| Formula | Space group | Case | Theory | Remark | Result |
|---|---|---|---|---|---|
| diffusion of the pair of substitutional Mn and a vacancy on Ru sites along the Σ5 (310)[001] symmetric tilt grain boundary in CsCl-type RuAl | - | - | DFT (r2SCAN) | not checked against measurements; a path might leave an antisite behind | barrier height for diffusive migration along [13̄0] 4.06 eV; migration barrier along the easiest direction, referenced to bulk -0.75 eV; migration barrier in the easiest direction minus the bulk's, plus the segregation energy -1.75 eV |
| N_O defect near the Al₂O₃-on-GaN(0001) interface | - | 1.8 Å into the amorphous Al2O3 from interface 2, the N face, (000-1), of GaN against Al2O3, at a site bonded to 3 Al, Fermi level at the VBM of GaN, against N2 molecules and O2 molecules | DFT (r2SCAN) | one site in one model; the defect moves or rebonds away from this site; not checked against measurements | ΔH_f (q = -1) 5.72 eV |
| sinoite (N₂OSi₂) | - | Mn incorporated on the Si sublattice, charge -1, spin 2, about C1 symmetry, nucleus: Si with 1 O at 1.62 Å and 3 N at 1.68 to 1.74 Å, 3.01 Å from the atom with the most spin | hybrid DFT (HSE06) | the isotropic part lacks core polarization | ²⁹Si isotropic hyperfine coupling constant -6.96 MHz; anisotropic HF interaction constant b for ²⁹Si (defined by A∥ = a + 2b) -0.72 MHz |
| pristine monoclinic WO₃(001) slab after adding 2.8 HBr per nm² as adsorbate | - | reaction HBr(g) → HBr(surface, split or whole), 1.08 nm² supercell | rev-vdW-DF2//r2SCAN+rVV10 | not checked against measurements | average ΔE of reaction over the coverage range from zero to the present coverage -0.81 eV; mean ΔE_rxn from 1.8 nm⁻² up to this coverage -0.82 eV |
| gas-phase formation of MoO₂(SiCl₃)I and HI from MoO₂I₂ and SiHCl₃ by silylation | - | - | transition-state theory with Eckart tunneling on r2SCAN-D4//ωB97X-D3(BJ) | not checked against measurements | log10 of the bimolecular rate constant in cm³/(molecule·s) at 100 °C (high-pressure limit) -37.6; log10 of the bimolecular rate constant in cm³/(molecule·s) at 200 °C (high-pressure limit) -32.8; log10 of the bimolecular rate constant in cm³/(molecule·s) at 300 °C (high-pressure limit) -29.6; log10 of the bimolecular rate constant in cm³/(molecule·s) at 400 °C (high-pressure limit) -27.3 |
| cubic AlGa₃P₄ | P4̄3m, No. 215 | Ta incorporated on the Ga sublattice, atomically ordered alloy | hybrid DFT (HSE06) | a charge may not be stable | minimum stable charge state -1 e |
| cubic CdMg₃Te₄ | P4̄3m, No. 215 | B incorporated on the Te sublattice, atomically ordered alloy | r2SCAN+rVV10 | - | minimum B–Te interatomic distance in charge state +4 2.29 Å; off-centre displacement of the B atom at charge +4 2.99 Å; minimum B–Cd interatomic distance in charge state +3 2.21 Å; off-centre displacement of the B atom at charge +3 2.89 Å; minimum B–Te interatomic distance in charge state +2 2.28 Å; off-centre displacement of the B atom at charge +2 2.15 Å |
| wurtzite GaN | P63mc | Ca on Ga's site next to P on N's site, in its lowest form at each charge | DFT (r2SCAN) | the pair may not be bound; not checked against measurements | lowest principal value of the defect elastic dipole, q = -1, Fermi energy at the valence-band maximum (expansion positive) 24.6 eV; middle eigenvalue of the elastic dipole tensor, charge state -1, E_F at the valence band maximum (positive for lattice expansion) 32.3 eV; largest elastic dipole eigenvalue at charge -1, Fermi energy at the valence-band maximum (positive if the lattice expands) 32.3 eV |
| reaction Ti(CH3)(NH3)Cp2* → Ti(NH3)Cp2* + CH3* on N/Ti-terminated TiN(100) | - | - | rev-vdW-DF2 | this method puts whole depositions too far uphill | ΔE_r (each adsorbed species calculated separately) -0.06 eV |
| TaN | P-62m | dissolved Be, rich limits set by the pure elements or spontaneous vacancies, ignoring other compounds | DFT (r2SCAN) | not checked against measurements; may not be converged with the cell's size; this route is in doubt | equilibrium activation energy for diffusion by the interstitial mechanism, relative to its most stable site (Ta-rich limit) 3.80 eV; equilibrium activation energy for diffusion by the interstitial mechanism, relative to its most stable site (N-rich limit) 6.50 eV |
| low-cristobalite SiO₂ (101) facet carrying trimethylsilyloxy groups at 2.4/nm² and OH at 2.4/nm² | - | O atom (in a molecule with no bond to the surface; bonded to H and C; donating an H bond to O) of intact adsorbed 2,2,6,6-tetramethyl-3,5-heptanedione (enol), adsorbed at an areal density of 0.61/nm² | r2SCAN+rVV10 | one of several forms of this termination | O–H bond length 1.02 Å; O–C bond length 1.32 Å; H···O distance as donor D in D–H···O 1.53 Å; perpendicular height above the outermost heavy atom of the adsorbate-free substrate 0.0 Å |
| monoclinic HfO2 | P21/c | Ba on Hf's site next to Ta on Hf's site, charge 0, spin 1/2, about C1 symmetry, nucleus: Ta with 7 O at 1.85 to 2.24 Å, part of the defect, 4.68 Å from the atom with the most spin | hybrid DFT (HSE06) | transition-metal guests' couplings missed their lab check; this charge is never the stable one; the PAW potential made test molecules' isotropic parts too large; the isotropic part lacks core polarization; in a test radical the isotropic part was over 25% off the all-electron value | A_iso(¹⁸¹Ta) -0.67 MHz |
| oxygen vacancy near the SiO₂/GaN(11̄00) interface | - | at a depth of 2.3 Å in amorphous SiO₂ from interface 1, 2-fold coordinated by Si | hybrid DFT (HSE06) | one site in one model; this method missed its lab check | thermodynamic charge transition level ε(+2/0) referenced to the GaN valence band maximum 1.41 eV; E_CBM(GaN) − ε(+2/0) 1.80 eV; thermodynamic transition level ε(+2/0) relative to the valence band maximum of amorphous SiO₂ 2.38 eV; conduction band minimum of amorphous SiO₂ minus the (+2/0) charge transition level 5.09 eV |
| gaseous HfMe(OMe) | - | name: methoxo(methyl)hafnium | binary-encounter-Bethe (BEB) theory on G0W0 levels//ωB97X-D3(BJ) | not checked against measurements | maximum of the total ionization cross section σ_ion(E) for electron collisions 14.4 Å²; electron energy at the ionization cross section maximum 65 eV |
| α-Al₂O₃(0001) after hydroxylation, with 5.1 OH/nm² in terminal and 5.1 OH/nm² in bridging positions | - | C atom (bonded to 3 H and C; 1.8 Å above the adsorbate-free surface's top heavy atom) of intact adsorbed acetylacetone (enol), adsorbed at an areal density of 0.73/nm² | HSE06 ΔSCF on r2SCAN+rVV10 geometries | not checked against measurements; a bond of the surface opens | C 1s CLS (zero at C attached to 3 H and C in gas-phase acacH, with a heavy-atom bond length of 1.50 Å) 0.51 eV |
| shorted thin-film capacitor of wurtzite-structured ZnO(0001) with N-terminated HfN(111) as top and bottom electrodes | - | MFM stack with abrupt interfaces, single-domain FE of 8 cation layers, rock-salt-phase HfN strained to the FE lattice | r2SCAN+rVV10 | not checked against measurements | mean out-of-plane polar cation–anion off-centring in the bulk material 0.63 Å |